Calculated properties

A Ga atom (bonded to 4 O at 1.84 to 1.88 Å) in amorphous-phase InGaZnO4 (no defects, quench #5) was studied in r2SCAN with semicore states (remark: such values missed their lab check; a learned potential made the glass), where its NQCC C_Q for Ga-71 equals 10.1 MHz.
Within a collision-limit estimate on ωB97M(2)//PBE0-D3(BJ), the gas-phase reaction TaF5(C2H4) → TaF5 + C2H4 (remark: not checked against measurements) is found to have a maximum possible log10 k∞ at 200 °C, k∞ in s⁻¹ of 12.4.
the gas-phase dissociative electron attachment e⁻ + InEt2 → InEt + C2H5⁻ was studied in B2GP-PLYP-D3(BJ)//ωB97X-D3(BJ) (remark: not checked against measurements), where its thermochemical reaction threshold ΔE(0 K) equals 1.18 eV.
The band of the antisymmetric N-H stretch of NH2 bonded to Si (one mode per cell) at the reacting site after the step NH3(g) → NH2* + H* (at the two atoms of one dimer (bare Si and bare Si)) on clean Si(001)-2×1 (2.4 nm² cell) was studied in rev-vdW-DF2 (remark: the product may have lower forms), where its harmonic frequency ω equals 3501 1/cm.
Within r2SCAN+rVV10//rev-vdW-DF2, CH3C(CH2)CH3 adsorbate on Mo3Si(110), Si-terminated (remark: the same calculation in rev-vdW-DF2 missed its lab check on binding energies) is found to have a free energy of adsorption with harmonic vibrational contributions at 200 °C and 10 Pa of 0.55 eV, a free energy of adsorption with harmonic vibrational contributions at 300 °C and 10 Pa of 0.79 eV and a free energy of adsorption with harmonic vibrational contributions at 400 °C and 10 Pa of 1.02 eV.
Within ωB97X-D3(BJ), gaseous WHCl5 (name: pentachlorohydridotungsten) is found to have a Hirshfeld charge on W of 0.53 e, a Hirshfeld charge on H of -0.02 e, an algebraically smallest Hirshfeld charge of an individual chlorine atom of -0.11 e and a highest net charge on an individual chlorine atom from Hirshfeld population analysis of -0.05 e.
Within PBE0-D3(BJ)//ωB97X-D3(BJ), O⁻ formation from gaseous NiOF by electron-induced ion-pair dissociation, leaving NiF⁺ (remark: not checked against measurements) is found to have a thermochemical reaction threshold ΔE(0 K) of 11.71 eV.
Within one-shot HSE06 on r2SCAN+rVV10 orbitals and geometries, a free-standing (011) film of 4 cation layers cut from monoclinic (P21/c) Hf0.5Zr0.5O2 (Hf and Zr in alternate planes, bare) (remark: not checked against measurements) is found to have an E_surf (mean of both faces) of 1.48 J/m² and an energy with respect to the bulk monoclinic (P21/c) phase of 866.3 meV per cation.
The reaction Si-Si + NH3 → Si-NH2 + H-Si of one molecule with one Si-Si bond in amorphous SiO_x network with stoichiometry x = 1.5 (represented by Si44O66) (at one 2.36 Å bond picked for a low product, with the attacked Si bonded to 2 O and 2 Si, and the leaving Si to 2 O and 2 Si at angles of 97°, 115° and 117° to the bond, before the molecule comes) was studied in r2SCAN+rVV10 (remark: the glass is a bond-switching model), where its Bader effective charge of the Si being attacked equals 1.66 e and its Bader charge on the leaving Si atom equals 1.43 e.
Within r2SCAN on r2SCAN+rVV10 geometries, a surface O atom (bonded to 3 Hf, and to Hf of the adsorbate; 1.4 Å below the adsorbate-free surface's top heavy atom) beside the adsorbed product of the step O-H* + O-Hf(C5H5)(NMe2)2* → (O)2Hf(C5H5)(NMe2)* + HNMe2 (earlier: HfCp(NMe2)3 binds at O-H and loses NMe2 as HNMe2) on hydroxylated m-HfO2(-111) with terminal and bridging OH coverages of 2.3 and 2.3 nm⁻² (surface coverage 0.76 nm⁻²) (remark: the product may have lower forms) is found to have an initial-state Bader charge of O (no core hole) of -1.37 e and a net Bader charge of the core-ionized oxygen atom, core-hole charge included of -0.83 e.
the gas-phase dissociative electron attachment e⁻ + MoCpMe2 → MoCpMe⁻ + CH3 was studied in ωB97M-V//ωB97X-D3(BJ) (remark: not checked against measurements; a ground state's spin is unsure), where its thermochemical reaction threshold ΔE(0 K) equals 1.84 eV.
Within r2SCAN on r2SCAN+rVV10 geometries, a Si atom (bonded to N and 3 C) of intact adsorbed SiMe3(NEt2) on bare Ru(0001) (coverage 0.99 per nm²) (remark: the hole is probably overscreened in this small cell) is found to have a net Bader charge of the core-ionized silicon atom, core-hole charge included of 2.04 e and a Bader electrons gained by the adsorbate upon core-hole creation (overestimates the charge transfer) of 0.45.
gaseous ZrMe(OMe) (name: methoxo(methyl)zirconium) was studied in PBE0-D3(BJ)//ωB97X-D3(BJ) (remark: the singlet is spin-contaminated, so the true gap may differ much; a ground state's spin is unsure), where its S–T gap E_singlet − E_triplet (without ZPVE) equals 0.06 eV.
The reaction P-O + NH3 → P-NH2 + H-O of one molecule with one P-O bond in P-doped silica glass (PSG, atomic P/Si = 1/8, Si32P4O74 supercell) (at a representative 1.55 Å P–O bond, attacked P coordinated by 4 O, leaving O by 1 P and 1 Si, P–O–Si angle 147°) was studied in rev-vdW-DF2 on r2SCAN+rVV10 geometries (remark: not checked against measurements; the glass is a bond-switching model), where its initial-state energy (molecule next to the bond) referenced to the free gas and the bare glass equals -0.25 eV.
Within transition-state theory on rev-vdW-DF2//r2SCAN+rVV10, the reaction C3H9OSi* + H* → C3H10OSi at a full inhibitor layer of (dimethylamino)trimethylsilane (bound by SiMe3(NMe2) + H* → SiC3H9* + C2H7N; 2.5 per nm²) on SiO2(101) (α-cristobalite, 4.9 single SiOH/nm²) (cell footprint 1.63 nm²) (remark: r2SCAN+rVV10 missed its lab check on layers' densities and losses; no saddle was found) is found to have a log10 of the net rate per site in s⁻¹ at 150 °C, ignoring competing reactions of -37.7, a log10 of the net rate per site in s⁻¹ at 250 °C, ignoring competing reactions of -27.0, a log10 of the net rate per site in s⁻¹ at 350 °C, ignoring competing reactions of -19.7 and a log10 of the net rate per site in s⁻¹ at 450 °C, ignoring competing reactions of -14.5.
the reactant complex of the gas-phase ligand exchange RhF6 + SiH2Cl2 → RhHF5 + SiHCl2F (quartet) was studied in ωB97X-D3(BJ), where its r(Si–F) for the bond made in the reaction equals 2.68 Å and its Si-F Mayer bond order (bond formed by the reaction) equals 0.06.
perovskite (SrTiO3)_4 containing 1 substitutional Zr at Ti positions ((111)-oriented film under 0% biaxial strain, space group P1, pseudocubic axes with a ≤ b ≤ c) was studied in DFT (PBEsol) (remark: not checked against measurements; for one orientation of the dopants; omits the quantum motion that keeps real SrTiO3 non-polar; includes local shifts around the defects), where its mean polar off-centring of titanium along the a axis equals 0.056 Å, its mean Ti polar displacement along the b axis equals 0.054 Å and its polar displacement parallel to c averaged over titanium sites equals 0.091 Å.
Within transition-state theory on ωB97M-V//r2SCAN+rVV10, (2,4-dimethylpentadienyl)(ethylcyclopentadienyl)ruthenium adsorbed on amorphous Al2O3 with 7.2×10¹⁴ OH/cm² (A = 1.11 nm², P = 10 Pa) (remark: not checked against measurements; one patch of a glass that a learned potential made; the slab has a lower form) is found to have a lg θeq for molecular adsorption at 250 °C, with no reactions considered of -2.4.
Within DD-RSH-CAM, a Ti interstitial defect in 4H-SiC is found to have a nearest-neighbor Ti-C distance (charge state +4) of 1.96 Å, a nearest-neighbor Ti-C distance (charge state +3) of 1.97 Å, a nearest-neighbor Ti-C distance (charge state +2) of 2.09 Å, a nearest-neighbor Ti-C distance (charge state +1) of 2.12 Å, a nearest-neighbor Ti-C distance (charge state 0) of 2.13 Å and a nearest-neighbor Ti-C distance (charge state -1) of 2.15 Å.
Sc-doped GaN in the planar-constrained layered hexagonal phase (41.7% cation substitution, dopants sequentially filling neighboring (0001) planes) (no external stress, supercell composition Ga28Sc20N48) was studied in r2SCAN meta-GGA, where its a-axis lattice constant equals 3.535 Å and its cell parameter c equals 4.424 Å.
wurtzite-type ZnO with lithium substituted on 4.17% and scandium on 4.17% of the cation sites (no applied stress, one SQS realization with cell contents Zn44Li2Sc2O48, uniformly poled (one domain)) was studied in r2SCAN+rVV10 (remark: not checked against measurements), where its elastic stiffness coefficient c11 (Voigt notation) equals 200 GPa, its elastic stiffness coefficient c12 (Voigt notation) equals 126 GPa, its elastic stiffness coefficient c13 (Voigt notation) equals 112 GPa, its elastic stiffness coefficient c33 (Voigt notation) equals 199 GPa and its elastic stiffness coefficient c44 (Voigt notation) equals 36 GPa.
BaPtCd2 [No. 63] (relaxed using the r2SCAN functional, a the shortest axis and b the longest) was studied in DFT (PBEsol), where its vF (Fermi-surface average) equals 5.94 ×10⁵ m/s.
Within RPBE, Cl substituting for Ni at the coincidence interface of Si-terminated NiSi2(111) with Ti-terminated TiN(111) (one solute atom per 0.88 nm², matched at 7:12 surface cells, rotated by 10.9°, TiN strained by -2.8% and -2.8%) (remark: the same calculation in r2SCAN missed its lab check; an idealized interface, with no sites tried inside the TiN; the conductor would break within itself first) is found to have a Rice-Wang change in cleavage work per impurity atom (negative when embrittling), impurity left on the TiN side of the cleaved interface of -3.69 eV.
The reaction Si-C + HBr → Si-Br + H-C of one molecule with one Si-C bond in hydrogenated amorphous silicon carbonitride (SiCN:H) with 39% H (modelled as Si36N22C28H54) (at one 1.87 Å bond picked for a low product, with the attacked Si bonded to 1 H, 1 N and 2 C, and the leaving C to 4 Si at angles of 104°, 108° and 129° to the bond, with the molecule beside it, before it reacts) was studied in r2SCAN+rVV10 (remark: the glass is a bond-switching model), where its Bader effective charge of the Si being attacked equals 2.83 e, its Bader charge on the leaving C atom equals -2.82 e, its Bader charge on the Br atom of the molecule equals -0.17 e and its AIM charge on the hydrogen atom being transferred equals 0.16 e.